crystal & symmetry & system & functional & result \\
\hline
Pt3Ni4 & C2/m & (100) surface, 16.0 Å film & r2SCAN & workfunction 5.10 eV \\
AuSn$_{2}$ & Pbca & (100) surface plane, 10.6 Å thick film & PET-OMAD-S (machine-learned potential) & surface formation energy 0.61 J m⁻² \\